According to GGA-PBE, tungsten(VI) oxide in P4/nmm ((110) biaxial strain, ε = -1.5%) has an energy relative to the unstrained structure of 9.779 meV per atom and an avg. in-plane stress (+ = tension) of -7.235 GPa.